luzonite-type Ga0.75Al0.25As, P at an interstitial site (P(i)), alloy with ordered site occupancies by HSE06 hybrid DFT -> distance from the P atom to its nearest neighbour, Ga (charge +1) 2.24 Å, distance from the P atom to its nearest neighbour, As (charge 0) 2.26 Å, distance from the P atom to its nearest neighbour, Ga (charge -1) 2.24 Å